Crystal & Symmetry & Case & Theory & Remark & Result \\
\hline
ordered Hf$_{0.5}$Zr$_{0.5}$O$_2$ & #7 & substitutional Cr impurity at the Hf site, polar orthorhombic phase, Hf and Zr in alternate (001) planes, charge -1, spin 3/2, about C1 symmetry, nucleus: Cr with 6 O at 1.94 to 2.21 Å, part of the defect and with the most spin & PBEsol on HSE06 geometries & not checked against measurements & chromium-53 nuclear quadrupole coupling constant (NQCC) -6.20 MHz \\
α-Al2O3 & R-3c & Cr on Al's site, charge -1, spin 2, about C1 symmetry, nucleus: Cr with 6 O at 1.97 to 2.20 Å, part of the defect and with the most spin & HSE06 hybrid DFT & not checked against measurements & chromium-53 nuclear quadrupole coupling constant (NQCC) -37.6 MHz; EFG asymmetry parameter η 0.37 \\